Calculated properties

Q: What does r2SCAN give for CaAg3Rh4O12 (Im-3)?
A: The states at the Fermi level per eV per atom of its element (Ag 4d) is 0.080, the states at the Fermi level per eV per atom of its element (Ca 3d) is 0.003, the states at the Fermi level per eV per atom of its element (Rh 4d) is 0.75 and the states at the Fermi level per eV per atom of its element (O 2p) is 0.19.

Q: What does r2SCAN give for Ag3V4S8 (Cm)?
A: The elastic constant (C11) is 130 GPa, the elastic constant (C12) is 42.0 GPa, the elastic constant (C13) is 45.4 GPa, the elastic constant (C22) is 128 GPa, the elastic constant (C23) is 43.6 GPa and the elastic constant (C33) is 129 GPa.

Q: What does r2SCAN give for Zr3IrPtAuZn3 (P-6, #174)?
A: The mean Bader charge (Zr) is 1.72 e, the mean Bader charge (Ir) is -2.04 e, the mean Bader charge (Pt) is -1.85 e, the mean Bader charge (Au) is -1.32 e and the mean Bader charge (Zn) is 0.02 e.

Task: estimate the r2SCAN with spin–orbit coupling result for Ca4AsS2Br (I4/mmm, #139).
Answer: valence spin splitting 0.00 meV, valence spin splitting coefficient α 0.00 eV Å, conduction spin splitting 0.00 meV and conduction spin splitting coefficient α 0.00 eV Å

Q: What does r2SCAN give for KNaBeF4 (P21/m)?
A: The energy above hull is 20 meV/atom, the cohesive energy is 4.59 eV/atom and the density is 2.74 g/cm³.

Q: What does r2SCAN give for CaMg6Ga (Amm2, #38) (remark: elastically unstable)?
A: The elastic constant (C44) is -33.3 GPa, the elastic constant (C55) is 19.0 GPa and the elastic constant (C66) is 14.0 GPa.

Q: What does r2SCAN give for Cm2AuP2O (C2/m, #12)?
A: The formation energy with spin-orbit coupling is -1.748 eV/atom and the states at Fermi level with spin-orbit coupling is 0.03 per eV per atom.

Task: estimate the r2SCAN+rVV10 result for HgSn2Bi2 (P4/mbm, #127).
Answer: states at the Fermi level per eV per atom of its element (Hg 5d) 0.009, states at the Fermi level per eV per atom of its element (Sn 5s) 0.087, states at the Fermi level per eV per atom of its element (Sn 5p) 0.33, states at the Fermi level per eV per atom of its element (Bi 6s) 0.031 and states at the Fermi level per eV per atom of its element (Bi 6p) 0.55

Q: What does r2SCAN shifted to the HSE06 gap give for LiBa4Mo2N7 (P2/c)?
A: The refractive index at long wavelengths is 2.44, the electronic permittivity is 5.96, the refractive index at 589 nm is 2.61, the birefringence at long wavelengths is 0.099, the birefringence at 589 nm is 0.110 and the Abbe number is 10.

Task: estimate the HSE06 result for AgAlSi3O8 (P-1).
Answer: theoretical band gap 4.8 eV

Task: estimate the r2SCAN+U result for NaMnScF6 (P42nm, #102).
Answer: energy above hull 4 meV/atom and density 3.26 g/cm³

Task: estimate the r2SCAN result for Ni6GeAs (P4/mmm, #123).
Answer: absorption of a small sphere in water (400 to 700 nm) 18 μm²/μm³ and absorption of a small sphere in water (700 to 1350 nm) 2.2 μm²/μm³

Task: estimate the HSE06 result for LiPuSbS4 (Imma).
Answer: theoretical band gap 0.8 eV

Task: estimate the r2SCAN result for ZrIr2Pt (P4/mmm, #123).
Answer: shear modulus 164 GPa, Young's modulus 411 GPa, Poisson ratio 0.25, density 17.8 g/cm³, hydrostatic bulk modulus 276 GPa and universal anisotropy index 0.26

Task: estimate the r2SCAN result for MgHf3Ru2 (P4/mmm, #123).
Answer: volume 18 Å³/atom

Task: estimate the r2SCAN+rVV10 result for La3GeN (P4/mbm, #127).
Answer: mean Bader charge (La) 1.27 e, mean Bader charge (Ge) -1.99 e and mean Bader charge (N) -1.83 e